Calculations on neutral Sb on the Na site in CsNa2SbSe4 (I-42m) (32-site supercell) with r²SCAN yield a calculated widest gap in the density of states around EF of 1.136 eV and a calculated E_gap (HOMO-LUMO) of 0.422 eV. With GGA-PBEsol, we obtain for Ba15YAu4Ga4 (I4mm) a DOS within ~0.4 eV of EF of 0.946 states/eV per atom. With GGA-PBEsol, we obtain for HoOH(110) (F-43m) (5.5 Å thin film) (remark: doubtful: the run may have ended in a false, metastable or unconverged electronic or spin state) a valence band maximum below the vacuum level of 3.78 eV. With MACE-MPA-0 (machine-learned potential), we obtain for Ti3InO (Cmcm) a bulk elastic modulus of 128 GPa. With PET-OMat-S (machine-learned potential), we obtain for Sc substituting for Zr in Zr2Pd9Ge (P4/mmm) (1 in 4) a substitution energy of -0.29 eV. With r²SCAN, we obtain for the neutral O self-interstitial in barium iron tantalate (P4/mmm) (30-site supercell) (remark: not the ground state) a DOS within ~0.4 eV of EF of 0.126 states/eV per atom, a spin polarisation near the Fermi level of -66.57 %, a net magnetic moment of the simulation cell (spin only) of 14.28 Bohr magnetons and a largest atomic spin magnetic moment of 3.918 Bohr magnetons. With r²SCAN+rVV10+SOC, we obtain for substitutional Zn on the In site in Ag5In (R3m) (1/4 substitution) (remark: doubtful) a DOS within ~0.4 eV of EF of 0.265 states/eV per atom. Calculations on substitutional F on the O site (site 1 of 3) in K2SrTa2O7 (I4/mmm) (1/14 substitution) with r²SCAN (remark: doubtful) yield a net magnetic moment of the simulation cell (spin only) of 0.249 Bohr magnetons and a largest atomic spin magnetic moment of 0.055 Bohr magnetons. Calculations on NbWGe2Si2 (C2/m) with SevenNet-l3i5 (machine-learned potential) (remark: without LO-TO splitting) yield a highest-frequency Γ mode without LO–TO splitting of 386 1/cm. With r²SCAN, we obtain for the neutral Fe self-interstitial in FeAl5 (P21/m) (36-site supercell) a maximum host-atom displacement of 0.606 Å. With r²SCAN, we obtain for Mg2LaZn2(100) (I4/mmm) (4.3 Å thin film) a workfunction of 3.38 eV. Calculations on a neutral Yb vacancy in YbRu2Ge2 (I4/mmm) (25-atom cell) with r²SCAN (remark: doubtful) yield a DOS within ~0.4 eV of EF of 2.773 states/eV per atom. Calculations on Hf3Pt2PdZnIn2 (Amm2) with SevenNet-l3i5 (machine-learned potential) (remark: without LO-TO splitting) yield a highest-frequency Γ mode without LO–TO splitting of 208 1/cm. Calculations on a (0001) film of AsTe2 (roughly 11 angstroms thick) with HSE yield a DOS within ~0.2 eV of EF of 0.864 states/eV per atom. Calculations on a neutral W vacancy (site 2 of 2) in W4Mo3 (C2/m) (28-atom cell, Mo-rich) with r²SCAN yield a defect formation enthalpy ΔHf of 3.60 eV. With GGA-PBEsol, we obtain for LaThPt4Si4 (Cmmm) a bulk elastic modulus of 159 GPa.